Simulation summary

## ScAlSi2 (P-3m1)
HISS results
average DOS within approximately ±0.2 eV of the Fermi level: 0.191 states/eV per atom

## half-Heusler ErNiSb
PBEsol results
c12: 45.45 GPa
c44: 43.34 GPa
maximum atom-resolved spin moment: 2.658 μB
Hill-averaged Poisson ratio: 0.261
vL (polycrystal): 4.159 km s⁻¹
shear sound speed (polycrystalline): 2.366 km s⁻¹

## HgZn3Se3Te (P3m1)
PBEsol results
c44: 17.00 GPa
Hill-averaged Poisson ratio: 0.334
vL (polycrystal): 3.625 km s⁻¹
shear sound speed (polycrystalline): 1.809 km s⁻¹
θD from the mean sound velocity: 206.2 K

## Pb2FeMoO6 (Fm-3m)
mBEEF results
mean atomic volume: 13 Å³ per atom

## Cd2Hg2S3Se (Pm), -0.75% equibiaxial strain in (010)
TASK results
computed bandgap: 1.2 eV

## In3B5P6As2 (R3m)
PET-OMAD-S (machine-learned potential) results
heat of formation: 0.0 eV per atom

## Hf2Sn3S6Se4 (P3m1), pressure: 2 GPa
SCAN+rVV10 results
effective mass of electrons: 0.52 mₑ

## TaMoO5 (Pmma)
HSE06 results
average DOS within approximately ±0.4 eV of the Fermi level: 0.231 states/eV per atom